We ran rev-vdW-DF2//r²SCAN+rVV10 on SiF$_{4}$* on rutile TiO$_{2}$(110) fluorinated with 5.2 on-top and 5.2 bridging F per nm² (adsorbed as the whole molecule, 0.87 per square nanometre) (remark: not checked against measurements; depends on the slab's thickness; the surface is metastable, as it has a lower form) and found that its adsorption energy (negative if bound) is -0.19 eV.

We ran rev-vdW-DF2//r²SCAN+rVV10 on adsorbed BF$_{3}$ on β-Si$_{3}$N$_{4}$(0001) terminated with 6.0 F plus 6.0 NH per nm² (adsorbed as the whole molecule, 0.67 per square nanometre) (remark: not checked against measurements) and found that its adsorption energy (negative if bound) is -0.26 eV.

We ran RPBE-D3//r²SCAN+rVV10 on SiMe3Cl adsorbed on Ge(100)-(2×1), with one Cl on each dimer atom (coverage 0.78 per nm², intact) (remark: not checked against measurements) and found that its adsorption energy (negative if bound) is -0.28 eV.

When OH/Si(111):Cl, with each top-layer Si bonded to a single Cl (adsorbed as the whole molecule, 0.87 per square nanometre) is calculated with ωB97M-V//r²SCAN+rVV10 (remark: not checked against measurements), the adsorption energy (negative if bound) is -1.88 eV.

When PF$_{5}$/α-cristobalite SiO$_{2}$(101), single-silanol density 4.9 nm⁻² (adsorbed as the whole molecule, 0.61 per square nanometre) is calculated with RPBE-D3//r²SCAN+rVV10 (remark: the same calculation in r2SCAN+rVV10 missed its lab check; at best metastable, as a reacted form is lower in r2SCAN+rVV10), the adsorption energy (negative if bound) is -0.27 eV.

When MoF$_{6}$* on Zn-precovered Mo(110), 14.3 Zn nm⁻² (slab area 1.12 × 10⁻¹⁴ cm² per cell) is calculated with RPBE//rev-vdW-DF2 (remark: the same calculation in rev-vdW-DF2 missed its lab check on clean surfaces), the adsorption energy E$_{ads}$ (negative = bound) is -0.85 eV and the change in E$_{ads}$ with respect to the pristine surface (positive = less strongly bound) is 0.61 eV.

We ran HSE06-D3//r²SCAN+rVV10 on SiH(NMe2)3 adsorbed on bare β-Ga2O3(010) (coverage 0.73 per nm², intact) (remark: not checked against measurements; the surface is metastable, as it has a lower form; at best metastable, as a reacted form is lower in r2SCAN+rVV10) and found that its adsorption energy (negative if bound) is -3.36 eV.

When HCHO adsorbed on Pt(111) is calculated with RPBE//rev-vdW-DF2 (remark: the same calculation in rev-vdW-DF2 missed its lab check), the adsorption energy E$_{ads}$ (negative = bound) is 0.12 eV and the E$_{f}$ [CH$_{4}$(g)/H$_{2}$O(g)/H$_{2}$(g) reference] is 2.49 eV.

We ran rev-vdW-DF2//r²SCAN+rVV10 on butanal adsorbed on hydroxylated monoclinic ZrO2(-111), with 4.5 bridging OH per nm² (adsorbed as the whole molecule, 0.75 per square nanometre) (remark: not checked against measurements; a bond of the surface opens) and found that its adsorption energy (negative if bound) is -1.20 eV.

When Ti(OiPr)4 adsorbed on bare α-Al2O3(0001) (adsorbed as the whole molecule, 0.73 per square nanometre) is calculated with RPBE-D3//r²SCAN+rVV10 (remark: not checked against measurements), the adsorption energy (negative if bound) is -4.64 eV.

We ran r²SCAN+rVV10 on Hf(NEt2)4 adsorbed on Ru(0001), with a quarter layer of O in hcp hollows (2×2) (adsorbed as the whole molecule, 0.57 per square nanometre) (remark: not checked against measurements) and found that its adsorption energy (negative if bound) is -3.16 eV.

We ran rev-vdW-DF2//r²SCAN+rVV10 on AlMe2Cl adsorbed on fluorinated bixbyite In2O3(111), with 3.4 bridging F per nm² (adsorbed as the whole molecule, 0.56 per square nanometre) (remark: not checked against measurements; counts from the monomer, though the vapour can be largely dimers; at best metastable, as a reacted form is lower in r2SCAN+rVV10) and found that its adsorption energy (negative if bound) is -2.03 eV.

When SiH2(NMe2)2 adsorbed on fluorinated monoclinic HfO2(-111), with 18.3 F per nm² (adsorbed as the whole molecule, 0.76 per square nanometre) is calculated with RPBE-D3//r²SCAN+rVV10 (remark: not checked against measurements; the surface is metastable, as it has a lower form; a bond of the surface opens), the adsorption energy (negative if bound) is -1.40 eV.

When MoF$_{5}$(ads) on Mo$_{5}$Si$_{3}$(110) with Si termination is calculated with optB88-vdW//rev-vdW-DF2 (remark: the same calculation in rev-vdW-DF2 missed its lab check; some starts fell apart, so it may be short-lived), the adsorption energy E$_{ads}$ (negative = bound) is -2.70 eV and the formation energy referenced to solid Mo and gas-phase HF and H$_{2}$ is -3.73 eV.

When Hf(OiPr)4 adsorbed on W(110), with half a layer of O in threefold hollows (2×1) (adsorbed as the whole molecule, 0.59 per square nanometre) is calculated with r²SCAN+rVV10 (remark: not checked against measurements; counts from the monomer, though the vapour can be largely dimers), the adsorption energy (negative if bound) is -3.08 eV.

When adsorbed MoO$_{2}$Cl$_{2}$ on bare Ir(111) (adsorbed as the whole molecule, 0.98 per square nanometre) is calculated with r²SCAN+rVV10 (remark: this method missed its lab check; partly dissociated, with a bond stretched by over 18%; at best metastable, as a reacted form is lower in r2SCAN+rVV10), the adsorption energy (negative if bound) is -2.33 eV.

We ran HSE06-D3//r²SCAN+rVV10 on CF$_{2}$ on hydroxylated wz-ZnO(0001) with 5.6 nm⁻² bridging OH (adsorbed as the whole molecule, 0.92 per square nanometre) (remark: not checked against measurements; the slab has an unscreened polarization field; at best metastable, as a reacted form is lower in r2SCAN+rVV10; a bond of the surface opens) and found that its adsorption energy (negative if bound) is -2.39 eV.

When SiCl3I adsorbed on Si-terminated MnP-type RhSi(011) (axes b < a < c) is calculated with rev-vdW-DF2 (remark: this method missed its lab check), the adsorption energy E$_{ads}$ (negative = bound) is -0.68 eV and the formation energy referenced to gas-phase HCl, SiH$_{4}$, HI and H$_{2}$ is -3.68 eV.

When MoO2Cl2 adsorbed on bare bixbyite Y2O3(111) (coverage 0.52 per nm², intact) is calculated with RPBE-D3//r²SCAN+rVV10 (remark: not checked against measurements; partly dissociated, with a bond stretched by over 18%; at best metastable, as a reacted form is lower in r2SCAN+rVV10), the adsorption energy (negative if bound) is -2.88 eV.

We ran rev-vdW-DF2 on NO(ads) on Al$_{3}$Ta(110) with Al termination (remark: this method missed its lab check) and found that its adsorption energy E$_{ads}$ (negative = bound) is -2.57 eV and its E$_{f}$ [NH$_{3}$(g)/H$_{2}$O(g)/H$_{2}$(g) reference] is 1.64 eV.

When CF2 adsorbed on bare RuAl(110) (coverage 1.00 per nm², intact) is calculated with r²SCAN+rVV10 (remark: this method missed its lab check; at best metastable, as a reacted form is lower in r2SCAN+rVV10), the adsorption energy (negative if bound) is -3.11 eV.

When tBuNH2 adsorbed on Si0.5Ge0.5(100)-(2×1), with one H on each dimer atom (adsorbed as the whole molecule, 0.82 per square nanometre) is calculated with HSE06-D3//r²SCAN+rVV10 (remark: not checked against measurements; one random arrangement of the alloy), the adsorption energy (negative if bound) is -0.42 eV.

We ran rev-vdW-DF2 on TiCl4 adsorbed on bare WC(0001), ending in W (coverage 1.14 per nm², intact) (remark: the same calculation in r2SCAN+rVV10 missed its lab check; at best metastable, as a reacted form is lower in r2SCAN+rVV10) and found that its adsorption energy (negative if bound) is -2.49 eV.

We ran r²SCAN+rVV10 on SiCl$_{4}$ on the bare GaAs(110) surface (adsorbed as the whole molecule, 0.74 per square nanometre) (remark: this method missed its lab check; at best metastable, as a reacted form is lower in r2SCAN+rVV10) and found that its adsorption energy (negative if bound) is -0.47 eV.

When O$_{3}$ on Rh(111) with 2.0 preadsorbed CH$_{2}$CHCH$_{2}$ per nm² (slab area 1.01 × 10⁻¹⁴ cm² per cell) is calculated with optB88-vdW//rev-vdW-DF2 (remark: the same calculation in rev-vdW-DF2 missed its lab check on clean surfaces; a stray imaginary mode, so a lower structure may lie near; an adsorbed state may be short-lived; it may split as it lands), the adsorption energy E$_{ads}$ (negative = bound) is -2.99 eV.

We ran vdW-DF2 on adsorbed NH$_{3}$ on bare Ni(100) (adsorbed as the whole molecule, 1.04 per square nanometre) (remark: the same calculation in r2SCAN+rVV10 missed its lab check) and found that its adsorption energy (negative if bound) is -0.84 eV.

When O$_{3}$ adsorbate on a substrate-free WS$_{2}$ monolayer (adsorbed as the whole molecule, 0.72 per square nanometre) is calculated with rev-vdW-DF2//r²SCAN+rVV10 (remark: not checked against measurements), the adsorption energy (negative if bound) is -0.26 eV.

When SiH(NMe2)3 adsorbed on θ-TaN(0001), with a full layer of NH in the places of the next N (adsorbed as the whole molecule, 1.12 per square nanometre) is calculated with vdW-DF2 (remark: not checked against measurements; an idealized termination), the adsorption energy (negative if bound) is -0.65 eV.

When CH3NHCH2CH2N(CH3)CH3 adsorbed on Si-terminated CoSi2(111) is calculated with RPBE//rev-vdW-DF2 (remark: the same calculation in rev-vdW-DF2 missed its lab check), the adsorption energy E$_{ads}$ (negative = bound) is -0.15 eV and the E$_{f}$ [CH$_{4}$(g)/NH$_{3}$(g)/H$_{2}$(g) reference] is 5.93 eV.

We ran r²SCAN+rVV10 on Zr(NMe2)4 adsorbed on TiN(111), with a full layer of NH in the places of the next N (adsorbed as the whole molecule, 0.68 per square nanometre) (remark: not checked against measurements; an idealized termination) and found that its adsorption energy (negative if bound) is -0.90 eV.

When SiO adsorbed on the Al-terminated (110) surface of γ-TiAl is calculated with RPBE//rev-vdW-DF2 (remark: the same calculation in rev-vdW-DF2 missed its lab check; some starts fell apart, so it may be short-lived), the adsorption energy E$_{ads}$ (negative = bound) is -2.28 eV and the E$_{f}$ [H$_{2}$O(g)/SiH$_{4}$(g)/H$_{2}$(g) reference] is -0.92 eV.

We ran optB88-vdW//rev-vdW-DF2 on Co(EtCp)2 adsorbed on Al/Co-terminated CoAl(110) (remark: the same calculation in rev-vdW-DF2 missed its lab check) and found that its adsorption energy E$_{ads}$ (negative = bound) is -1.65 eV and its formation energy referenced to solid Co and gas-phase CH$_{4}$ and H$_{2}$ is 12.84 eV.